First-principles data

Compound & Symmetry & Case & Functional & Remark & Result \\
\hline
4H-SiC & - & Oᵢ–Al_Si complex, lowest formation energy configuration for each q & HSE & not checked against measurements & thermodynamic transition level ε(0/-1) relative to the valence band maximum at a hydrostatic volumetric strain of -1.5% 1.376 eV; thermodynamic transition level ε(0/-1) relative to the valence band maximum at a hydrostatic volumetric strain of +1.5% 1.342 eV; defect level E(0/-1) − Ev, (001) biaxial strain of -2% 1.706 eV; defect level E(0/-1) − Ev, (001) biaxial strain of +2% 0.952 eV; thermodynamic transition level (0/-1) relative to the valence band maximum, uniaxial stress along [100] giving -1% strain, energetically preferred orientation 1.272 eV; thermodynamic transition level (0/-1) relative to the valence band maximum, uniaxial stress along [100] giving +1% strain, energetically preferred orientation 1.211 eV \\
diamond cubic Si & Fd-3m & Se on Si's site next to Se on Si's site, in its lowest form at each charge & HSE & - & thermodynamic transition level ε(+1/0) relative to the valence band maximum at a hydrostatic volumetric strain of -1.5% 0.979 eV; thermodynamic transition level ε(+1/0) relative to the valence band maximum at a hydrostatic volumetric strain of +1.5% 1.012 eV; Ev-referenced +1/0 charge-state transition energy at -2% biaxial strain in the (001) plane, most favourable orientation 0.832 eV; thermodynamic transition level (+1/0) relative to the valence band maximum, uniaxial stress along [110] giving -1% strain, energetically preferred orientation 0.927 eV; thermodynamic transition level (+1/0) relative to the valence band maximum, uniaxial stress along [110] giving +1% strain, energetically preferred orientation 0.984 eV \\